Calculated properties

Formula; Symmetry; Method; Remark; Result
As1 Ge1 N1 Sr2; P21/m, monoclinic; PET-MAD-S 1.6 (machine-learned potential); -; "shear modulus (Hill average) 28.43 GPa; Young's modulus (Hill average) 72.35 GPa; Poisson's ratio (Hill average) 0.272; longitudinal speed of sound in a polycrystal 4.359 km/s; transverse speed of sound in a polycrystal 2.438 km/s; elastic Debye temperature 282.6 K"
Hg2 S1 Se1; I-42d, tetragonal; Stillinger-Weber (force field); -; "shear modulus (Hill average) 21.31 GPa; Young's modulus (Hill average) 57.10 GPa; elastic constant C11 80.66 GPa; elastic constant C12 48.63 GPa; elastic constant C13 48.75 GPa; elastic constant C33 80.75 GPa"
In3 La3 Pt2 Rh1; P-62m, hexagonal; MACE-MPA-0 (machine-learned potential); -; "shear modulus (Hill average) 27.80 GPa; Young's modulus (Hill average) 74.91 GPa; elastic constant C11 112.9 GPa; elastic constant C12 59.83 GPa; elastic constant C13 72.99 GPa; elastic constant C33 98.02 GPa"
Ag2 As2 Cu1 Fe1 O8; P-4, tetragonal; PET-OMat-S (machine-learned potential); doubtful: it relaxed to a cell whose proportions differ from the given one's by over 8%; "shear modulus (Hill average) 14.81 GPa; Young's modulus (Hill average) 40.42 GPa; highest zone-centre vibration of the computed cell 755.6 cm⁻¹; Poisson's ratio (Hill average) 0.364; longitudinal speed of sound in a polycrystal 3.808 km/s; transverse speed of sound in a polycrystal 1.759 km/s"
Br5 Cd1 Cl1 Rb1 Sb1; P1, triclinic; PET-OMat-S (machine-learned potential); -; "shear modulus (Hill average) 4.46 GPa; Young's modulus (Hill average) 11.80 GPa; highest zone-centre vibration of the computed cell 200.2 cm⁻¹; energy of mixing from RbCdSbCl6 and RbCdSbBr6 in the P312 structure -0.066 meV/atom; Poisson's ratio (Hill average) 0.324; longitudinal speed of sound in a polycrystal 2.189 km/s"
Ba1 Cl6 In1 Li1; P312, trigonal; PBEsol; -; "shear modulus (Hill average) 9.82 GPa; Young's modulus (Hill average) 26.23 GPa; elastic constant C11 41.70 GPa; elastic constant C12 20.79 GPa; elastic constant C13 20.28 GPa"
Mn1 P1 Rh1; Pnma, orthorhombic; PET-OMat-S (machine-learned potential); -; "shear modulus (Hill average) 56.59 GPa; Young's modulus (Hill average) 153.0 GPa; Poisson's ratio (Hill average) 0.351; longitudinal speed of sound in a polycrystal 5.575 km/s; transverse speed of sound in a polycrystal 2.669 km/s; elastic Debye temperature 378.5 K"
AgCuAl3; I4mm; PET-OMat-S (machine-learned potential); -; "shear modulus (Hill average) 10.69 GPa; Young's modulus (Hill average) 30.88 GPa; elastic constant C11 134.4 GPa; elastic constant C12 83.61 GPa; elastic constant C13 68.95 GPa; elastic constant C33 129.7 GPa"
Al2 Lu1 Ru4 Sc5; I4/mmm, tetragonal; PET-OMAD-S (machine-learned potential); -; "shear modulus (Hill average) 59.98 GPa; Young's modulus (Hill average) 153.0 GPa; highest zone-centre vibration of the computed cell 311.8 cm⁻¹; energy of mixing from Sc3Ru2Al and Lu3Ru2Al in the P4/mmm structure 6.681 meV/atom; Poisson's ratio (Hill average) 0.275; longitudinal speed of sound in a polycrystal 5.300 km/s"
C4 Hf2 Mo3 N4 Ta2 Zr1; C2/m, monoclinic; PET-MAD-S 1.6 (machine-learned potential); -; "shear modulus (Hill average) 129.2 GPa; Young's modulus (Hill average) 332.3 GPa; highest zone-centre vibration of the computed cell 672.9 cm⁻¹; Poisson's ratio (Hill average) 0.286; longitudinal speed of sound in a polycrystal 6.198 km/s; transverse speed of sound in a polycrystal 3.394 km/s"
CaTaN2; R-3m; PET-MAD-S 1.6 (machine-learned potential); -; "shear modulus (Hill average) 141.3 GPa; Young's modulus (Hill average) 345.7 GPa; elastic constant C11 424.7 GPa; elastic constant C12 121.8 GPa; elastic constant C13 100.0 GPa; elastic constant C33 384.9 GPa"
Co1 Cu6 Ni3 Pt2; Cm, monoclinic; MACE-MPA-0 (machine-learned potential); -; "shear modulus (Hill average) 60.21 GPa; Young's modulus (Hill average) 161.3 GPa; highest zone-centre vibration of the computed cell 239.8 cm⁻¹; energy of mixing from PtNi2Cu3 and PtCo2Cu3 in the Amm2 structure 3.048 meV/atom; Poisson's ratio (Hill average) 0.339; longitudinal speed of sound in a polycrystal 4.694 km/s"
Co1 Fe2 Ni5 Pt1; Cm, monoclinic; EAM (force field); -; "shear modulus (Hill average) 61.73 GPa; Young's modulus (Hill average) 166.0 GPa; highest zone-centre vibration of the computed cell 301.8 cm⁻¹; energy of mixing from Fe2PtNi6 and Fe2PtCo6 in the C2/m structure 0.333 meV/atom; Poisson's ratio (Hill average) 0.344; longitudinal speed of sound in a polycrystal 4.905 km/s"
Ca1 F6 Ga1 In1; P312, trigonal; PBEsol; -; "shear modulus (Hill average) 9.82 GPa; Young's modulus (Hill average) 26.77 GPa; elastic constant C11 68.18 GPa; elastic constant C12 48.03 GPa"
Pd4 Sc1 Sn2 Y1; R-3m, rhombohedral; PET-OMAD-S (machine-learned potential); -; "shear modulus (Hill average) 33.64 GPa; Young's modulus (Hill average) 92.00 GPa; elastic constant C11 186.9 GPa; elastic constant C12 96.00 GPa; elastic constant C13 86.03 GPa; elastic constant C33 144.3 GPa"
Au1 Cu2 Pd2; Cmcm, orthorhombic; SevenNet-0 (machine-learned potential); -; "shear modulus (Hill average) 25.92 GPa; Young's modulus (Hill average) 73.52 GPa; highest zone-centre vibration of the computed cell 190.3 cm⁻¹; Poisson's ratio (Hill average) 0.418; longitudinal speed of sound in a polycrystal 3.887 km/s; transverse speed of sound in a polycrystal 1.458 km/s"